Within PBEsol+D3(BJ), AgLi2LaP2 (P-3m1) (+1.5% uniaxial strain along [0001]) is found to have a strain-induced change in total energy of 1.694 meV per atom and a uniaxial tensile stress (negative in compression) of 2.086 GPa.